{"compound": "η-AuSn4", "space_group": "Ccce, No. 68", "system": "(001) plane strained biaxially by -2.25%", "method": "PBEsol", "remark": "doubtful", "E(ε) − E(0) [meV per atom]": 9.460}
{"compound": "rock salt TiC", "space_group": "Fm-3m, No. 225", "system": "(111) plane strained biaxially by +3%, remaining dimensions unchanged", "method": "GFN1-xTB (tight binding)", "E(ε) − E(0) [meV per atom]": 32.48, "average of the two in-plane principal stresses (tension taken as positive) [GPa]": 16.37}